When S-decorated O vacancy near the interface of amorphous SiO₂ on amorphous InGaZnO₄ (interface model 2) (at a depth of 1.3 Å in amorphous InGaZnO₄ from interface 2) is calculated with DFT-r2SCAN (remark: one site in one model; one charge is only metastable; the glass itself may hold the carrier; includes a wider rearrangement of the stack; its depth differs with its charge; the same calculation in HSE06 missed its lab check), the (+2/+1) charge transition level above the VBM of amorphous InGaZnO₄ is 1.94 eV.
When oxygen vacancy near the a-HfO₂/a-InGaZnO₄ interface (z = 5.1 Å into a-InGaZnO₄ (z = 0 at interface 1), bonding neighbors: 2 Ga, 1 In, 1 Zn) is calculated with DFT-HSE06 (remark: one site in one model; a metastable level; the glass itself may hold the carrier; this method missed its lab check), the (+1/0) charge transition level above the VBM of amorphous InGaZnO₄ is 2.22 eV, the depth of the (+1/0) defect level below the conduction band edge of amorphous InGaZnO₄ is 0.40 eV, the (+1/0) charge transition level above the VBM of amorphous HfO₂ is 1.98 eV and the depth of the (+1/0) defect level below the conduction band edge of amorphous HfO₂ is 3.57 eV.
When an O vacancy near the interface of amorphous Al2O3 on amorphous InGaZnO4 (1.5 Å into the amorphous InGaZnO4 from interface 1) is calculated with DFT-r2SCAN (remark: one site in one model; one charge is only metastable; the glass itself may hold the carrier; the carrier is trapped on other atoms nearby; the same calculation in HSE06 missed its lab check), the (+1/0) charge transition level above the VBM of amorphous InGaZnO₄ is 1.66 eV.